DFT results

| Formula | Space group | Case | Theory | Calculated bandgap after full hydrogen extraction [eV] |
|---|---|---|---|---|
| BaAuH3 (barium gold hydride) | P4/mbm, no. 127 | element: H | DFT (r2SCAN) | 0.00 |